DFT results

When BCr3Zn [Cmcm, orthorhombic] is calculated with DFT (r2SCAN), the E_f is 0.2 eV atom⁻¹.

When LiMgMoN3 [Cc, monoclinic] is calculated with DFT (r2SCAN), the E_f is -0.8 eV atom⁻¹.

We ran r2SCAN+rVV10 on Li4TlInBi2 [P-3m1] and found that its E_f is -0.4 eV atom⁻¹.

When DyFe10Mo2 [Immm, orthorhombic] is calculated with DFT (r2SCAN), the E_f is 0.1 eV atom⁻¹.

We ran r2SCAN+rVV10 on Ag2Ge2RuS5 [P21/c, monoclinic] and found that its E_f is -0.3 eV atom⁻¹.

We ran DFT (r2SCAN) on Lu4O5 [C2/m, monoclinic] and found that its E_f is -3.5 eV atom⁻¹.

When GeHfO6Zn2 [P21/c, monoclinic] is calculated with DFT (r2SCAN), the E_f is -2.3 eV atom⁻¹.

When γ-CuBr [F-43m] is calculated with r2SCAN-L, the E_f is -0.3 eV atom⁻¹. As measured, it has a formation enthalpy of -25 kcal/mol (298 K).